DFT results

At the r2SCAN+rVV10 with HSE06 band edges level, monolayer ZrS2 on 1T-TaS2 (remark: this method failed a lab check: a barrier's change between two contacts, against spectra) shows an electron injection barrier of 0.316 eV and a hole injection barrier of 1.67 eV.

At the r2SCAN+rVV10 level, TiN(100)/Cu2CdSnTe4(001) (remark: this method failed a lab check: work of separation) shows a separation work of 0.927 J m-2.

According to r2SCAN+rVV10 with HSE06 band edges, RuTe2(100) covered by orthorhombic BaTiO3(100) has a valence band lineup (film measured from the substrate) of -1.51 eV and a conduction band lineup (film measured from the substrate) of 1.30 eV.

At the r2SCAN+rVV10 with HSE06 band edges level, Li2S(111) covered by GaS(0001) shows a valence band lineup (film measured from the substrate) of -0.780 eV and a conduction band lineup (film measured from the substrate) of -2.83 eV.

According to r2SCAN+rVV10 with HSE06 band edges, Pnma YF3(010) on Cmce KO(010), fit 3 has a valence band lineup (film measured from the substrate) of -5.13 eV and a conduction band lineup (film measured from the substrate) of 0.951 eV.

At the r2SCAN+rVV10 with HSE06 band edges level, RbCaF3(110) covered by MgPSe3(0001) shows a valence band lineup (film measured from the substrate) of 2.99 eV and a conduction band lineup (film measured from the substrate) of -2.73 eV.

At the HSE06 + SOC level, Zn0.375Cd0.625S/AlP0.75Sb0.25 on GaAs(110) (remark: this method failed a lab check: barrier for electrons) shows a conduction band lineup (second layer measured from the first layer) of 0.408 eV.

At the r2SCAN+rVV10 level, Hf3Al3C5(0001)/Ca(111) shows a separation work of 1.96 J m-2, a shortest nearest-neighbor distance across the interface of 2.46 Å and a work function difference (film minus the substrate) of 1.45 eV.

At the r2SCAN+rVV10 level, Pt(111)/Cu2ZnGeSe4(103), lattice match 2 shows a shortest nearest-neighbor distance across the interface of 2.30 Å and an interfacial dipole of 1.07 eV.

At the HSE06 + SOC level, ZnCdSe (18.75% Zn)/MgSSe (81.25% Se) grown on InP(001) shows a conduction band lineup (second layer measured from the first layer) of 1.20 eV, a valence band lineup (first layer measured from the second layer) of 0.944 eV, a calculated Eg(first layer) of 1.46 eV and a calculated Eg(second layer) of 3.61 eV.

According to r2SCAN with HSE06 band edges, NiSi/AlGaSb2(001) (remark: this method failed a lab check: a barrier's change between two contacts on one III–V crystal; this method failed a lab check: a barrier's change between two nitrides or other such compounds on Si or Ge) has an electron injection barrier of 0.495 eV and a hole injection barrier of 0.352 eV.

According to r2SCAN+rVV10, R-3m KLaTe2(10-14) on I-42d CuInS2(101) has a separation work of 0.679 J m-2, a shortest nearest-neighbor distance across the interface of 2.76 Å and an interfacial dipole of -1.46 eV.

At the r2SCAN+rVV10 with HSE06 band edges level, ZnO(10-10) covered by CaO2(001) shows a valence band lineup (film measured from the substrate) of 0.00476 eV and a conduction band lineup (film measured from the substrate) of 2.59 eV.

At the r2SCAN+rVV10 with HSE06 band edges level, Y2MoO6(010) covered by MgAs4(100) shows a valence band lineup (film measured from the substrate) of 2.60 eV and a conduction band lineup (film measured from the substrate) of 0.668 eV.

At the r2SCAN+rVV10 with HSE06 band edges level, I4/mmm Ca2ZnN2(001) on F-43m InP(100), fit 2 shows a valence band lineup (film measured from the substrate) of -0.299 eV and a conduction band lineup (film measured from the substrate) of -0.0821 eV.

At the r2SCAN+rVV10 with HSE06 band edges level, P-3m1 Sm2O2Se(01-11) on P31c Si3N4(10-10) (remark: 4f levels left out) shows a valence band lineup (film measured from the substrate) of 0.183 eV and a conduction band lineup (film measured from the substrate) of -2.99 eV.